r²SCAN run on In-Ga-Zn oxide (amorphous, 2:1:1 metal atomic ratio), O atom (bonded to 3 In and 1 Zn at 1.98 to 2.28 Å), defect-free, quenched sample 8 (remark: such values missed their lab check; a learned potential made the glass) finished: C_Q (e²qQ/h) of ¹⁷O = 1.72 MHz, asymmetry ηQ of the quadrupole coupling tensor = 0.56
r2SCAN+rVV10//rev-vdW-DF2 run on Hf(CH3)2* → Hf(CH3)* + CH3* on the Si-terminated HfSi(210) surface (b < c < a) (remark: the same calculation in rev-vdW-DF2 missed its lab check) finished: forward barrier Ea,fwd, referenced to the adsorbed reactant = 1.59 eV
r2SCAN+rVV10 on rev-vdW-DF2 geometries run on bare WC(0001), ending in W, ordered monolayer of the carboxylic acid C7H6O2 (R-COOH → RCOO* + ½ H2, R = phenyl), 4.55 molecules per nm², 2 per cell (remark: this kind of calculation missed its lab check; such changes were mostly too negative) finished: overlayer-induced change in work function ΔW = -2.07 eV
harmonic transition-state theory on r2SCAN+rVV10//rev-vdW-DF2 run on RhCl(CO)2* dissociation into RhCl(CO)* and CO* on Rh(111) with 6.0 preadsorbed CH3 per nm², 1.01 nm² cell (remark: the same calculation in rev-vdW-DF2 missed its lab check on clean surfaces' barriers; the barrier may be too high, as the path starts above the reactants' lowest state; the layer rearranges into a higher form than its reference, and a lower one may exist; the search may have missed a lower arrangement of the layer; any barrier to entering the layer is left out; the slab's lower magnetic state isn't used; may be too fast, as any rise to the separated fragments isn't counted) finished: log10 of the reactive sticking coefficient at 300 °C, neglecting site blocking by the layer = 0.0
HSE06 on r2SCAN geometries run on a-GaZnO (Ga:Zn = 1:2), O atom (bonded to 1 Ga and 3 Zn at 1.84 to 2.18 Å), defect-free, quenched sample 3 (remark: such values missed their lab check; a learned potential made the glass; the sign means little, as η is near 1) finished: C_Q (e²qQ/h) of ¹⁷O = 3.05 MHz
HSE06 run on ordered Hf0.5Zr0.5O2 [Pc], aluminum dopant on a hafnium site complexed with a nitrogen dopant on an oxygen site, polar orthorhombic phase, Hf and Zr in alternate (001) planes, charge +1, spin 1/2, on the O site with 2 Hf and 1 Zr at a mean 2.11 Å, about C1 symmetry, nucleus: O with 2 Zr at 2.03 to 2.15 Å and 1 Hf at 2.09 Å, 2.61 Å from the atom with the most spin finished: principal component of A(¹⁷O) with the smallest absolute value = -4.15 MHz, intermediate-magnitude principal value of the ¹⁷O hyperfine tensor = -4.41 MHz, ¹⁷O principal hyperfine coupling constant (largest in magnitude) = -19.2 MHz, core correction A1c to the ¹⁷O Fermi-contact hyperfine coupling = 3.89 MHz
HSE06-D3(BJ)//r2SCAN+rVV10 run on amorphous SiO2 with 4.1 OH per nm², etch step (*O)3Si(OH) + HF(g) + NH3(g) → (*O)3SiF + H2O(g) + NH3(g) (HF replacing OH, with NH3 as the proton's relay), at a site where one Si atom starts bonded to O at 1.60, O at 1.63, O at 1.64, O at 1.64 Å, 1.45 nm² cell (remark: not checked against measurements; a proton is already shared or passed in the adsorbed state; one patch of a glass that a learned potential made; one site of one small amorphous model; the surface is metastable, as it has a lower form) finished: co-adsorption energy of both molecules before reaction (negative if bound) = -1.76 eV
RPBE//rev-vdW-DF2 run on reaction H2* + F* → HF* + H* on Si-terminated Mo5Si3(110) (remark: DFT didn't follow the whole path) finished: reaction barrier referenced to the separately adsorbed reactants = 1.08 eV
r2SCAN with HSE06 band edges run on normal spinel magnesium aluminate, interstitial cobalt atom (remark: a lower state may be missing; such peaks were too low in GaN) finished: emission maximum assuming radiative hole capture by a center of charge +1 = 2.62 eV
r²SCAN run on cubic osmium monosilicide [Pm-3m], isolated [110] wire in vacuum, 0.56 nm in diameter,, 8 atoms per repeat, as Os4Si4 (remark: magnetic here, unlike the bulk, perhaps spuriously) finished: electronic density of states at the Fermi energy, N(EF) = 0.362 states/(eV atom)
r2SCAN-D4//ωB97X-D3(BJ) run on the gas-phase protolysis Cu(P(CH3)3)(acac) + HCl → Cu(P(CH3)3)Cl + Hacac, Hacac: acetylacetone (enol), acac: acetylacetonate (remark: the same calculation in ωB97M-V missed its lab check on transition metals' reaction enthalpies) finished: H(products) − H(reactants) at 298 K = -41.2 kJ/mol
PBEsol on HSE06 geometries run on monoclinic zirconia, carbon dopant on an oxygen site complexed with a chlorine dopant on an oxygen site, charge -2, spin 1/2, on the O site with 4 Zr at a mean 2.21 Å and the O site with 3 Zr at a mean 2.09 Å, about C1 symmetry, nucleus: Zr with 7 O at 2.02 to 2.31 Å, 3.27 Å from the atom with the most spin (remark: not checked against measurements) finished: ⁹¹Zr quadrupole coupling constant CQ = -19.3 MHz